intermetallic Mn6RuRh (space group No. 123) / DFT (r2SCAN) / on-site magnetic moment m_Ru 0.41 μ_B / on-site magnetic moment m_Rh 0.35 μ_B
C22H28Br2N4O2PdS2 (space group P-1) / r2SCAN + spin-orbit coupling / SOC-induced valence-band spin splitting 0.00 meV / valence-band spin-splitting strength αv 0.00 eV Å / spin splitting ΔCB 0.00 meV / spin-splitting parameter α of the conduction band 0.00 eV Å
Na2Pb3USe6 (sodium lead uranium selenide) (space group No. 12) / r2SCAN+rVV10 / net spin moment 0.00 μB/atom
C6H10CuN8O6 (space group No. 2) / r2SCAN+rVV10 / dE_g/dP 9.7 meV/GPa / calculated volumetric deformation potential of the energy gap -0.17 eV / calculated hydrostatic deformation potential of the lowest direct gap (dE/d ln V) -0.10 eV / bulk modulus B 17.4 GPa